Crystal, Symmetry, Case, Functional, Surface energy γ [J/m^2]
Fe3As, P63/mmc, "(10-10) surface, 13.0 Å film", GGA-PBEsol, 1.1
ordered CsCl0.75Br0.25, I4/mmm, "(100) surface plane, 10.5 Å slab", HSE, 0.1